First-principles data

Within r²SCAN+rVV10//rev-vdW-DF2, the reaction BO* → B* + O* on Mo(110) (remark: the same calculation in rev-vdW-DF2 missed its lab check) is found to have an activation energy from the adsorbed reactant of 1.07 eV.
Within RPBE//rev-vdW-DF2, the reaction Ti(CH3)(Cp)* → Ti(Cp)* + CH3* on Al-terminated Al3Ti(110) is found to have an activation energy from the adsorbed reactant of 0.13 eV.
the decomposition of COOH* into CO2* and H* over Ni/Si-terminated NiSi(010) (lattice constants ordered b < a < c) was studied in rev-vdW-DF2 (remark: this method missed its lab check), where its activation energy from the adsorbed reactant equals 0.54 eV.
Within RPBE//rev-vdW-DF2, the elementary step CH3NH2* → CH3NH* + H* on β-Mo2N(001) (Mo/N termination) is found to have an activation energy from the adsorbed reactant of 1.23 eV and a transition-state level on the energy profile, with the gas-phase reactant as zero of 0.49 eV.